According to PBEsol on HSE06 geometries, a substitutional N impurity at the O site next to a substitutional Ta impurity at the Zr site in baddeleyite (zirconium oxide) (charge -1, spin 1/2, on the O site with 4 Zr at a mean 2.21 Å, about C1 symmetry, nucleus: Zr with 6 O at 2.08 to 2.29 Å and 1 N at 2.12 Å, 3.93 Å from the atom with the most spin) (remark: hardly checked against measurements for such a metal; the isotropic part lacks core polarization) has an axial ⁹¹Zr hyperfine coupling b (A∥ = a + 2b) of -1.30 MHz.